Computed values

According to optB88-vdW//r2SCAN+rVV10, the reaction [C4H9S]* + InMe3 → Me* + [C4H9S]InMe2* (InMe3 = trimethylindium) at a full inhibitor layer of butanethiol (bound by BuSH → C4H9S* + ½ H2; 5.9 per nm²), less one molecule per cell, on bare Mo(110) (1.54 nm² cell) (remark: not checked against measurements; from a constrained structure, not a true saddle) has a ΔE‡ relative to the separated reactants of -0.34 eV. According to HSE06, a B dopant on a Hf site in hafnium zirconate [P2<sub>1</sub>] (ordered alloy, elemental reference states for all atomic chemical potentials) (remark: a hybrid suits this metal reservoir poorly; not checked against measurements) has an E<sub>form</sub> (E<sub>F</sub> at midgap) of 5.47 eV, a q minimizing the formation energy E<sub>f</sub>(q) at E<sub>F</sub> = E<sub>g</sub>/2 above the VBM of -1 e, an energy of formation for net charge +3 with the electron chemical potential at the VBM of 4.05 eV, an energy of formation for net charge +2 with the electron chemical potential at the VBM of 4.88 eV, an energy of formation for net charge +1 with the electron chemical potential at the VBM of 5.72 eV and an energy of formation for net charge -1 with the electron chemical potential at the VBM of 8.34 eV. At the RPBE on r2SCAN+rVV10 geometries level, single Pt atom on freestanding InSe monolayer with one Se vacancy in the top Se layer (remark: not checked against measurements; a trap on the path costs more to leave; from below, a trap on the path costs more to leave) shows a crossing barrier from the upper face to the lower face, with the landed adatom as initial state of 2.07 eV and an energy barrier for penetration through the sheet from below, measured from the landing site of 0.61 eV. According to rev-vdW-DF2, CH<sub>3</sub>(ads) on CH<sub>2</sub>CHCH<sub>2</sub>-precovered Rh(111) with a CH<sub>2</sub>CHCH<sub>2</sub> areal density of 3.0 × 10^14 cm⁻² (surface cell area 1.01 nm²) (remark: this method missed its lab check on clean surfaces) has an E<sub>ads</sub> (negative if bound) of -1.97 eV and a weakening of adsorption relative to the clean surface (positive if weaker) of 0.16 eV.